Computed values

ordered Hf0.5Zr0.5Si0.5Ge0.5O4 [I-4m2]
functional: PBE
reciprocal of the direction-averaged inverse hole effective mass: 2.817 m_0

LaYO3 [P3m1]
functional: PW91+U
remark: doubtful
reciprocal of the direction-averaged inverse hole effective mass: 1.171 m_0

ordered CdSn3S0.5Se2.5Te [Pm], keeping the Sn6Ge2SSe5Te2 lattice
functional: PW91
reciprocal of the direction-averaged inverse hole effective mass: 0.522 m_0

Li2CdSiSe4 [I-4]
functional: PBE
reciprocal of the direction-averaged inverse hole effective mass: 0.927 m_0

Ge2Si [I-4m2], (110) biaxial strain, ε = -1%
functional: LDA
remark: doubtful: the gap is so narrow that the bands may be inverted
reciprocal of the direction-averaged inverse hole effective mass: 0.117 m_0

Mg2Zn2S3Se [Amm2], +2% biaxial strain in the (100) plane
functional: optB88-vdW
reciprocal of the direction-averaged inverse hole effective mass: 0.509 m_0
energy difference ΔE with respect to the unstrained lattice: 6.056 meV/atom
average in-plane normal stress (+ tensile, − compressive): 2.107 GPa

ordered ZnSn0.5Ge0.5O3 [R3], (0001) biaxial strain, ε = +0.75%
functional: PBE
remark: doubtful
reciprocal of the direction-averaged inverse hole effective mass: 2.657 m_0

YAlSi2O7 [C2]
functional: r²SCAN
remark: doubtful
reciprocal of the direction-averaged inverse hole effective mass: 2.522 m_0